DFT results

Calculations on SrPb2OsO6 (P2_1/c, no. 14) with r2SCAN yield a DOS at EF of 0.23 per eV per atom.
With r2SCAN, we obtain for Ni2BiTe (P-6m2, no. 187) a DOS at EF of 0.63 per eV per atom.
Calculations on BaRuZn3 (Pm-3m, no. 221) with r2SCAN yield a DOS at EF of 0.35 per eV per atom.
Calculations on ZrFe6Ge4 (R-3m, no. 166) with r2SCAN yield a DOS at EF of 0.35 per eV per atom.
With r2SCAN, we obtain for Y2Pd4ZnGa3 (P-4m2, no. 115) a DOS at EF of 0.50 per eV per atom.
With r²SCAN+rVV10, we obtain for Rb12NpO7 (R-3, no. 148) a DOS at EF of 0.095 per eV per atom.
With r2SCAN, we obtain for Sr2YCu4O8 (Cmmm, no. 65) a DOS at EF of 0.17 per eV per atom.
With r2SCAN, we obtain for HfTa2AlC2 (P6_3/mmc, no. 194) a DOS at EF of 0.25 per eV per atom.
With r2SCAN, we obtain for MnAs2 (C2/m, no. 12) a DOS at EF of 0.34 per eV per atom.
With r2SCAN, we obtain for V3Sn (Pm-3n, no. 223) a DOS at EF of 0.18 per eV per atom.
With r2SCAN, we obtain for Ti4Fe7Ge6 (Im-3m, no. 229) a DOS at EF of 0.53 per eV per atom.
With r2SCAN, we obtain for CoRu3Ir12 (P4/mmm) a DOS at EF of 0.80 per eV per atom.
With r2SCAN, we obtain for Fe4Rh (I4/m) a DOS at EF of 0.44 per eV per atom.
Calculations on HfTaNb2 (P4/mmm) with r2SCAN yield a DOS at EF of 1.48 per eV per atom.
With r2SCAN, we obtain for SrAu4Al4 (I4/m, no. 87) a DOS at EF of 0.19 per eV per atom.
With r²SCAN+U, we obtain for Sr3Mn2MoO9 (P-3m1, no. 164) a DOS at EF of 0.031 per eV per atom.
With r2SCAN, we obtain for Ti4MoPd (P4/mmm, no. 123) a DOS at EF of 1.14 per eV per atom.
With r2SCAN, we obtain for Zr4Bi3 (I-43d, no. 220) a DOS at EF of 0.75 per eV per atom.
Calculations on BaAcMnS4 (Cmcm, no. 63) with r2SCAN yield a DOS at EF of 0.13 per eV per atom.
Calculations on Ba2ZnSn3 (Fmmm, no. 69) with r2SCAN yield a DOS at EF of 0.45 per eV per atom.
Calculations on YMg11Pd (C2/m, no. 12) with r2SCAN yield a DOS at EF of 0.51 per eV per atom.
Calculations on Y2MgCu (Cmcm) with r2SCAN yield a DOS at EF of 0.82 per eV per atom.
With r2SCAN, we obtain for FeRhAu2 (P4mm, no. 99) a DOS at EF of 0.44 per eV per atom.
Calculations on LaSnTe (P4/nmm, no. 129) with r²SCAN+rVV10 yield a DOS at EF of 0.59 per eV per atom.
With r2SCAN, we obtain for CaNiGeH (P4/nmm, no. 129) a DOS at EF of 0.32 per eV per atom.
Calculations on FeIr5 (P-62m, no. 189) with r2SCAN yield a DOS at EF of 1.03 per eV per atom.
With r2SCAN, we obtain for Pd2InSi (Pmmn) a DOS at EF of 0.28 per eV per atom.
Calculations on Cr4Rh7Pt (P-1, no. 2) with r2SCAN yield a DOS at EF of 0.85 per eV per atom.
Calculations on ZrBi2 (C2/m, no. 12) with r²SCAN+rVV10 yield a DOS at EF of 0.30 per eV per atom.
With r2SCAN, we obtain for SrRh6Sb4 (P-6m2, no. 187) a DOS at EF of 0.53 per eV per atom.
With r2SCAN, we obtain for ThTcAsN (P4/nmm) a DOS at EF of 0.29 per eV per atom.
With r2SCAN, we obtain for Nb2V3Pt (P6_3/mmc, no. 194) a DOS at EF of 0.95 per eV per atom.